Task: estimate the RPBE ΔSCF on r2SCAN+rVV10 geometries result for a Si atom (in ClSi; bonded to Cl, and to 4 Ta of the surface) of reacted Si2Cl6 (split into ClSi (on Ta), 5 × Cl (on Ta) and Si (on Ta)) on bare Ta(110) (coverage 0.81 per nm²) (remark: not checked against measurements; other products may be lower).
Answer: work-function-corrected Si 2p3/2 BE shift (adsorbate-free surface Φ added) relative to Si bonded to 3 Cl and Si in gas-phase Si₂Cl₆ -5.30 eV

Q: What does r2SCAN+rVV10 on rescaled r2SCAN geometries give for C trapped at a vacancy of Si in NiSi (Pnma) (C next to 5 Ni) (remark: not checked against measurements)?
A: The binding energy of interstitial carbon to the vacancy excluding ZPE (positive for attraction) is 1.62 eV and the vacancy trap binding energy for the carbon interstitial (attraction positive, r2SCAN ZPVE included) is 1.66 eV.

Task: estimate the PBEsol on HSE06 geometries result for the (Nb_Zr + V_O) complex in monoclinic zirconium dioxide (P2₁/c, #14) (charge -2, spin 1/2, on the O site with 4 Zr at a mean 2.21 Å, about C1 symmetry, nucleus: Zr with 6 O at 2.02 to 2.35 Å, 3.13 Å from the atom with the most spin) (remark: hardly checked against measurements for such a metal; the isotropic part is numerically unsure by about 3 MHz; the isotropic part lacks core polarization).
Answer: ⁹¹Zr Fermi contact term A_iso 8.06 MHz

Q: What does r2SCAN give for the (Ba_Hf + Hᵢ) complex in monoclinic hafnia (net charge -3, at the O lattice position having 3 Hf atoms 2.04 to 2.14 Å away)?
A: The Bader charge on a single O atom at 3.0 Å from the defect centre is -1.27 e, the Bader charge on a single O atom at 3.1 Å from the defect centre is -1.34 e, the Bader charge on a single O atom at 3.2 Å from the defect centre is -1.33 e, the Bader charge on a single O atom at 3.3 Å from the defect centre is -1.26 e, the Bader charge on a single O atom at 3.4 Å from the defect centre is -1.35 e and the Bader charge on a single Hf atom at 3.4 Å from the defect centre is 2.61 e.

Task: estimate the optB88-vdW on rev-vdW-DF2 geometries result for an ordered monolayer of the amine C10H6F17N (R-NH2 → RNH2*, R = 1H,1H,2H,2H-perfluorodecyl) on bare CoSi2(111), ending in a Si-Co-Si trilayer (grafting density 2.73 molecules/nm², 1 per simulation cell) (remark: not checked against measurements; noisy by about 0.05 eV).
Answer: work function of the bare surface 5.31 eV

Task: estimate the r2SCAN+rVV10 result for the band of the bend of CH bonded to two C (the 5th highest in wavenumber of 7 such; 2 modes per cell) at the reacting site after the step Si-H* + CoCp2 → Si-C5H5* + CoH(C5H5) on Si(100)-(2×1), with one H on each dimer atom (1.2 nm² cell) (remark: the product may have lower forms).
Answer: harmonic vibrational frequency of the band's lowest mode 922 1/cm and maximum harmonic wavenumber among the band's modes 943 1/cm

Task: estimate the binary-encounter-Bethe (BEB) theory on G0W0 levels//ωB97X-D3(BJ) result for gaseous Ge(vinyl) (name: vinylgermanium) (remark: not checked against measurements).
Answer: electron-impact TICS at 50 eV 9.62 Å², electron-impact TICS at 70 eV 9.61 Å², electron-impact TICS at 100 eV 8.92 Å², electron-impact TICS at 200 eV 6.64 Å², electron-impact TICS at 500 eV 3.71 Å² and electron-impact TICS at 1000 eV 2.21 Å²

Q: What does r2SCAN give for Pca2₁ HfO₂ with 6.25% Ca on cation sites, compensated by vacancies on 3.12% of O sites (coherent with the (111) plane of the polar phase at -2% biaxial strain, in its own most stable orientation, one SQS supercell (Hf₃₀Ca₂O₆₂)) (remark: not checked against measurements)?
A: The pseudocubic lattice parameter, shortest axis is 5.000 Å, the pseudocubic lattice parameter bpc, with apc ≤ bpc ≤ cpc is 5.074 Å and the longest pseudocubic axis is 5.211 Å.

Q: What does LAK on r2SCAN geometries give for a Zn atom (bonded to 4 O; 2.54 Å from the defect) at interstitial H (charge -1; as a hydroxyl; nearest metals Zn at 2.4 Å, Zn at 2.5 Å, Ga at 2.6 Å, Zn at 2.7 Å and Ga at 3.2 Å) in amorphous Ga-Zn oxide (Ga:Zn = 1:2) (remark: such values missed their lab check; a learned potential made the glass; the structure isn't a minimum in HSE06; metals trap two of the electrons, and in HSE06 such forms are almost never as stable as charge +1; includes a lasting rearrangement of the glass)?
A: The ⁶⁷Zn NQCC (C_Q) is -34.1 MHz.

Task: estimate the DD-r2SCAN result for Ni on Y's site in cubic Y2O3 (Ia-3) (on the Y site with 6 O neighbours at a mean 2.28 Å, net spin 1 μB at charge +2 and 0 μB at charge +1, in a metastable form at charge +2) (remark: the same atoms are lower as another defect; the host itself traps this carrier about as well).
Answer: (+1/+2) double donor level above the valence band 1.02 eV and (+1/+2) double donor level below the conduction band 5.79 eV

Q: What does HSE06 ΔSCF give for an O atom (bonded to 1 Si at 1.60 Å and 1 In at 2.08 Å with an angle of 135°; 2.4 Å from the defect's centre; 0.7 Å into the amorphous SiO2 from the interface) at interstitial H (charge +1; 0.6 Å into the amorphous InGaZnO4 from the interface) in a stack of SiO₂ on InGaZnO₄ (both amorphous, model 2) (remark: atoms' shifts narrowly missed their lab check; one small model of the interface; atoms move off their sites)?
A: The defect-induced shift in the O 1s binding energy of the same atom is 1.02 eV.

Task: estimate the rev-vdW-DF2 result for the band of the Al-O stretch of O bonded to Al and Ga (mixed with the Ga-O stretch of O bonded to Al and Ga; one mode per cell) at the reacting site after the step AlMe2* → AlMe* + Me* (earlier: AlMe3 monomer dissociates at its bond to Me) on uncovered amorphous InGaZnO₄ (cell area 1.2 nm²) (remark: not checked against measurements; one small patch, and a learned potential made the glass; the product may have lower forms).
Answer: integrated IR absorption intensity per cell, polarised along the surface normal 8.9 km/mol

Task: estimate the r2SCAN+rVV10 result for one N2 molecule in a-Al₃O₃N (lowest-energy interstitial site of one cell, centre 2.15 Å from the nearest pristine host atom, shortest contact with the host N···Al 2.36 Å) (remark: not checked against measurements; a learned potential made the glass; for the intact gas, which may also react with the glass).
Answer: insertion energy (from the gas phase, negative when bound) 2.07 eV and vibrational zero-point contribution to the solution energy E_sol 0.08 eV

Task: estimate the r2SCAN result for an O atom (bonded to 3 Ga at 1.86 to 2.03 Å) in amorphous Ga-Zn-O with Ga:Zn = 1:1 (quenched structure 3, no defects) (remark: such values missed their lab check; a learned potential made the glass).
Answer: NQCC C_Q for ¹⁷O 5.58 MHz and quadrupolar asymmetry 0.35

Q: What does rev-vdW-DF2 give for an ordered monolayer of the aminosilane C16H34F3NSi (O-H* + R-SiMe2(NMe2) → O-SiMe2R* + HNMe2, R = 12,12,12-trifluorododecyl) on fully OH-capped 4H-SiC(0001) surface, one OH per topmost Si (grafting density 3.05 molecules/nm², 1 per simulation cell) (remark: not checked against measurements; on the hexagonally stacked one of this polytype's two terraces; the reference surface relaxed to a lower form)?
A: The energy change per molecule on reaction of the gas with the uncoated surface (negative if energy is released) is -0.93 eV and the reaction energy per unit area relative to the uncoated surface and gas-phase molecules (negative = favorable) is -2.8 eV/nm².

Q: What does binary-encounter-Bethe (BEB) theory on G0W0 levels//ωB97X-D3(BJ) give for gaseous PH(OMe) (name: hydrido(methoxo)phosphorus) (remark: not checked against measurements)?
A: The Maxwellian electron-impact ionization rate coefficient at Te = 2 eV is 3.2e-16 m³/s, the Maxwellian electron-impact ionization rate coefficient at Te = 3 eV is 2.2e-15 m³/s, the Maxwellian electron-impact ionization rate coefficient at Te = 5 eV is 1.3e-14 m³/s and the Maxwellian electron-impact ionization rate coefficient at Te = 10 eV is 6.2e-14 m³/s.

Task: estimate the r2SCAN with a full core hole result for an O atom (neighbours Zn at 1.94 Å (which has 4 O), Zn at 1.96 Å (4 O), Zn at 1.99 Å (4 O), Zn at 2.00 Å (4 O)) in amorphous InGaZnO_x (In/Ga/Zn molar ratio 5/1/6) (defect-free, melt-quenched sample 6, broadened by 1 eV, energy scale aligned to the experimental peak of ZnO) (remark: such values missed their lab check; a learned potential made the glass).
Answer: O K-edge absorption onset at a cross section of 0.25 Mb 532.23 eV, O K-edge XAS intensity-weighted average energy (IWAE, 528–548 eV) 538.53 eV, O K-edge XAS peak position (1st of 3 peaks) 534.9 eV, O K-edge absorption peak energy (2nd of 3 peaks) 537.2 eV and position of the 3rd of 3 oxygen K-edge X-ray absorption peaks 541.5 eV

Q: What does r2SCAN on r2SCAN+rVV10 geometries give for the reaction Si-O + H2 → Si-H + H-O of one molecule with one Si-O bond in a-Al₂SiO₅ (one typical bond, r(Si–O) = 1.62 Å, CN(attacked Si) = 5 O, CN(leaving O) = 1 Si + 2 Al, θ at O = 93°, 132° relative to the bond) (remark: not checked against measurements; a learned potential made the glass; the search is unsure in glasses with a metal)?
A: The energy of the unreacted molecule adjacent to the bond vs. the isolated molecule and guest-free glass is 0.31 eV.

Task: estimate the RPBE ΔSCF on r2SCAN+rVV10 geometries result for an O atom (bonded to C and Hf, and to Mo of the surface) of intact adsorbed Hf(MeCp)2Me(OMe) on clean Mo(110) (0.65 nm⁻² coverage) (remark: its lab check passed, but had no case like this; partly dissociated, with a bond stretched by over 18%; at best metastable, as a reacted form is lower).
Answer: EB(O 1s) (EF = 0, calibrated to one experimental line) 532.09 eV

Task: estimate the harmonic transition-state theory on optB88-vdW//rev-vdW-DF2 result for the reaction NH3* + Br* → NH2* + HBr* on Si-terminated HfSi(210) (axes b < c < a) (remark: the same calculation in rev-vdW-DF2 missed its lab check on barriers; a lower path, on which other bonds change too, may exist).
Answer: log10 of the forward rate coefficient in s⁻¹ per surface site at 200 °C, for unit coverages of the reactants -9.1, log10 of the forward rate coefficient in s⁻¹ per surface site at 300 °C, for unit coverages of the reactants -5.4, log10 of the forward rate coefficient in s⁻¹ per surface site at 400 °C, for unit coverages of the reactants -2.7 and log10 of the reverse reaction rate per site in s⁻¹ at unit coverages and 300 °C 9.4

Task: estimate the HSE06 on r2SCAN geometries result for an excess Co atom in non-crystalline GeO₂ (in charge state +2, mean value across supercells) (remark: not checked against measurements; a learned potential made the glass).
Answer: barrier for 10 Å migration out of its deepest site 1.37 eV

Q: What does G0W0@ωB97X-D3(BJ)//ωB97X-D3(BJ) give for gaseous ZnEt(NEt2) (name: (diethylamido)(ethyl)zinc) (remark: not checked against measurements)?
A: The IE of occupied level 20, numbered from the top with degenerate levels merged is 22.8 eV, the IE of occupied level 21, numbered from the top with degenerate levels merged is 23.6 eV, the IE of occupied level 22, numbered from the top with degenerate levels merged is 24.4 eV and the IE of occupied level 23, numbered from the top with degenerate levels merged is 27.0 eV.

Q: What does r2SCAN give for an In atom (bonded to 5 O; to 6 O without the defect; 3.78 Å from the defect) at an O vacancy (charge +2; the missing O was bonded to 3 In; nearest metals In at 2.0 Å, In at 2.0 Å, In at 2.2 Å, In at 3.4 Å and In at 3.4 Å) in amorphous In-Zn-O with In:Zn = 2:1 (remark: not checked against measurements; a learned potential made the glass; without the cell's charged background, about 0.2 eV higher per unit of positive charge; with the core hole its sign may differ)?
A: The initial-state In 1s core-level binding energy shift relative to the In average in the defect-free film is -0.04 eV and the initial-state ΔBE(In 1s) vs. the same atom without the defect is 0.18 eV.

Task: estimate the optB88-vdW//rev-vdW-DF2 result for SiH₃N(CH₃)₂ on PtSi(011) (axes b < a < c), Si termination, precovered with 6.3 Cl per nm² (surface cell area 1.58 nm²) (remark: the same calculation in rev-vdW-DF2 missed its lab check on clean surfaces; it binds differently on the clean surface).
Answer: adsorption energy difference from the bare surface (positive if weaker) 0.94 eV

Task: estimate the ωB97M-V//ωB97X-D3(BJ) result for the gas-phase protolysis NbH3Cp2 + HI → NbH3CpI + CpH.
Answer: Eckart transmission coefficient for the highest-energy transition state at 100 °C 1, Eckart transmission coefficient for the highest-energy transition state at 200 °C 1, Eckart transmission coefficient for the highest-energy transition state at 300 °C 1 and Eckart transmission coefficient for the highest-energy transition state at 400 °C 1

Task: estimate the HSE06 result for Mg on In's site next to a vacancy of P in zinc-blende InP (F-43m) (charge +1, spin 1/2, about C3v symmetry, nucleus: P with 4 In at 2.55 to 2.56 Å, 6.29 Å from the atom with the most spin, mean of 3 alike) (remark: this charge is never the stable one).
Answer: Voronoi spin population of the atom 0.007 electrons, atomic s spin population ρs (PAW sphere) 0.001 electrons and net p-electron spin within the atom's projector augmented-wave sphere 0.004 electrons

Q: What does r2SCAN+rVV10 give for one N atom on free-standing monolayer 1H-MoS₂ with O in place of one S of the upper face (where it ends up when dropped from above)?
A: The out-of-plane height above the sheet mid-plane is 3.04 Å, the QTAIM charge of N is -0.95 e, the local magnetic moment of N (PAW sphere) is 0.51 μB, the shortest distance between the guest N and the S atoms of the sheet is 1.52 Å, the maximal single-atom displacement in the host sheet is 0.05 Å and the total m_spin is 1 μB.

Q: What does rev-vdW-DF2 give for SiH3 adsorbed on Co/Si-terminated CoSi(100) precovered with 2.6 acac per nm² (1.56 nm² cell, acac: acetylacetonate) (remark: this method missed its lab check on clean surfaces)?
A: The formation energy (reference species: SiH₄(g), H₂(g)) is -0.35 eV.

Q: What does transition-state theory on PBEsol with r2SCAN+rVV10's prefactor give for a single Ru adatom at a close-packed step on vicinal Pt(100) (remark: the same calculation in r2SCAN+rVV10 missed its lab check on barriers; the prefactor is assumed, and may be tenfold off)?
A: The frequency per pathway of exchange descent at the step edge at 25 °C is 11000 s⁻¹, the frequency per pathway of exchange descent at the step edge at 100 °C is 570000 s⁻¹, the frequency per pathway of exchange descent at the step edge at 250 °C is 4.9e+07 s⁻¹ and the frequency per pathway of exchange descent at the step edge at 400 °C is 5.8e+08 s⁻¹.

Q: What does HSE06 give for the (F_N + Fe_Ga) complex in hexagonal gallium(III) nitride (lowest-energy configuration for each charge state) (remark: not checked against measurements)?
A: The lowest diagonal component of the elastic dipole tensor in its principal axes, for charge state +2 and a Fermi level at the valence band edge (positive if it swells the crystal) is 5.2 eV, the intermediate principal value of the force dipole tensor (elastic dipole, positive for dilation of the crystal) in the +2 charge state, EF at the valence band top is 11.2 eV and the P_max(q = +2, EF = E_VBM), largest eigenvalue of the elastic dipole tensor (positive = expansion) is 11.6 eV.

Q: What does r2SCAN give for the (Be_Al + Te_As) complex in zincblende aluminum arsenide (charge 0, C3v symmetry, local vibrational mode: the only one, 2-fold degenerate)?
A: The harmonic frequency ω is 494 1/cm and the vibrational wavenumber in the harmonic approximation using a cell with 64 sites and a single k point is 497 1/cm.

Task: estimate the r2SCAN+rVV10 result for a short-circuited TiN(111)/ZrO₂(001)/TiN(111) capacitor with a polar Pca2_1 film and Ti-terminated electrodes (8 cation planes thick, rock-salt TiN strained to fit the film, abrupt single-domain model, polarization counted from cubic fluorite, with 1/2 N added for each outermost cation at its top interface, polarized away from the top interface, planes counted from the interface that the polarization points away from) (remark: not checked against measurements).
Answer: mean Bader charge per cation in cation plane 7 2.64 e and mean Bader charge per cation in cation plane 8 1.91 e